First-principles data

Task: estimate the r2SCAN+rVV10//rev-vdW-DF2 result for CH3O adsorbed on Mo(110) already carrying 2.9 (CH3)3CN adsorbates per square nanometre (1.75 nm² of surface per periodic cell) (remark: the same calculation in rev-vdW-DF2 missed its lab check on clean surfaces; the clean surface's cell may differ in width).
Answer: ΔE_ads relative to the clean surface (positive = weaker adsorption) 0.30 eV